DFT results

rigid-ion Morse (force field) gives LiScSn2O6 (space group R3) (+2.4% uniaxial strain along [0001]) a lowest zone-center optical phonon frequency (negative if imaginary) of 161.1 cm⁻¹. r²SCAN predicts that La<sub>3</sub>YO (space group Pm-3m, no. 221) (pressurized to 0.5 GPa) has a lowest zone-center optical phonon frequency (negative if imaginary) of 87.43 cm⁻¹. GGA-PBEsol gives Cu<sub>10</sub>CoNi (space group I4/mmm, no. 139) a lowest zone-center optical phonon frequency (negative if imaginary) of 94.84 cm⁻¹. r²SCAN gives Pb<sub>4</sub>CdS<sub>5</sub> (space group R-3m, no. 166) a lowest zone-center optical phonon frequency (negative if imaginary) of 31.99 cm⁻¹. GGA-PBEsol predicts that Mg2Nb2Se7 (space group C2/m) has a lowest zone-center optical phonon frequency (negative if imaginary) of -105.8 cm⁻¹. r²SCAN gives Ba<sub>4</sub>LiZn (space group P4/mmm, no. 123) a lowest zone-center optical phonon frequency (negative if imaginary) of 24.79 cm⁻¹. r²SCAN predicts that TiSi<sub>2</sub>C<sub>3</sub> (space group P3m1, no. 156) (at the lattice parameters of TaSi<sub>2</sub>C<sub>3</sub>) has a lowest zone-center optical phonon frequency (negative if imaginary) of 143.2 cm⁻¹. HSE gives Cs3TaS2Se2 (space group Fmm2) (-1% biaxial strain in the (001) plane) a lowest zone-center optical phonon frequency (negative if imaginary) of 31.52 cm⁻¹.